First-principles data

monoclinic HfO2, La-H pair (La_Hf–H_i), charge +1, C1 symmetry; DFT (r2SCAN); H-O bond distance at the defect site 0.977 Å; H...O separation between the hydrogen of the defect and the closest acceptor it points towards 1.835 Å; total magnetic moment (spin contribution) 1 μB
ordered Hf0.5Zr0.5O2 (Pc, monoclinic), W-H pair (W_Hf–H_i), polar orthorhombic phase, Hf and Zr in alternate (001) planes, charge +1, C1 symmetry; PBEsol at r2SCAN's lattice; H-O bond distance at the defect site 0.992 Å; H...O separation between the hydrogen of the defect and the closest acceptor it points towards 1.979 Å
rhombohedral LaAlO3, Hf-H pair (Hf_Al–H_i), charge +1, C1 symmetry; PBEsol at r2SCAN's lattice (remark: may depend on the cell's size and k-points); H-O bond distance at the defect site 1.608 Å
θ-Al2O3 (C2/m, monoclinic), vacancy-H pair (V_Al–H_i), charge 0, C1 symmetry; DFT (r2SCAN); H-O bond distance at the defect site 0.966 Å; H...O separation between the hydrogen of the defect and the closest acceptor it points towards 2.123 Å; total magnetic moment (spin contribution) 2 μB
tetragonal SrTiO3, vacancy-H pair (V_Ti–H_i), charge -3, C1 but nearly Cs symmetry; RPBE at r2SCAN's lattice (remark: the perfect host has unstable modes in r2SCAN); H-O bond distance at the defect site 0.977 Å; H...O separation between the hydrogen of the defect and the closest acceptor it points towards 2.118 Å